## clean GaN(10-10) slab, C atom (bonded to 3 H and In; C-In 2.24 Å; one of 2 alike) of intact adsorbed InMe3, surface concentration Γ = 1.01 nm⁻²
r2SCAN ΔSCF on r2SCAN+rVV10 geometries results
remark: not checked against measurements; at best metastable, as a reacted form is lower
core-level C 1s binding-energy shift (relative to C bonded to 3 H and In in gaseous InMe3): -1.19 eV
initial-state part of the C 1s shift (relative to C bonded to 3 H and In in gaseous InMe3): 0.54 eV
final-state (screening) part of the C 1s shift (relative to C bonded to 3 H and In in gaseous InMe3): -1.73 eV

## Ru(0001), with a quarter layer of O in hcp hollows (2×2), C atom (bonded to 3 H and C; 5.1 Å above the adsorbate-free surface's top heavy atom; one of 3 alike) of intact adsorbed Mo(NtBu)2(NMe2)2, coverage 0.57 per nm²
r2SCAN ΔSCF on r2SCAN+rVV10 geometries results
remark: not checked against measurements; the hole is probably overscreened in this small cell; a charge-transfer final state, so the main line may lie higher
core-level C 1s binding-energy shift (relative to C bonded to 3 H and C in gaseous Mo(NtBu)2(NMe2)2, after adding the adsorbate-free surface's work function): 0.61 eV
final-state (screening) part of the C 1s shift (relative to C bonded to 3 H and C in gaseous Mo(NtBu)2(NMe2)2, after adding the adsorbate-free surface's work function): -1.25 eV